Computed values

According to BEEF-vdW, Y3Au2 (P4/mbm, No. 127) (compare: mixture) has a BEEF-vdW formation energy of -0.685 eV/atom, a formation energy uncertainty from the BEEF-vdW ensemble of 0.146 eV/atom, a spread in the energy relative to the mixture of competing phases of 17 meV per atom and a fraction of the ensemble in which it is lower in energy than the mixture of competing phases of 10 %.